Crystal  Symmetry  System  Method  E$_{vac}$ − E$_{VBM}$ [eV]
C2H2F3KO4S  P21/c  (101) surface, ending in F (out of KHSF) over C (out of COF), half a plane of F, OF (out of COF), H, C, 2 O, O, KHSF, KHS (out of KHSF) and O, from the bulk band edges  r²SCAN+rVV10  7.49